| crystal | space group | functional | ΔE vs. Fmm2 order [meV/atom] |
|---|---|---|---|
| Ag$_{2}$SnSiTe$_{4}$ | C2 | PET-MAD-S 1.6 (machine-learned potential) | 55.88 |
| In3AlP2Sb2 | Amm2 | DFT (r2SCAN) | 3.186 |